Calculated properties

Within DFT (LDA), In3GaTeSe3 in Cm (remark: doubtful: it includes the strain energy of another functional's geometry) is found to have an E − E(Pm order, 39% unlike pairs) of 2.239 meV/atom.